DFT results

According to RPBE, Mn at the Σ5 (210)[001] symmetric tilt grain boundary in fcc Cu (one solute atom per 0.86 nm²) (remark: the same calculation in r2SCAN missed its lab check) has a segregation energy from a substitutional site in bulk Cu (negative if bound) (most stable site) of -0.18 eV.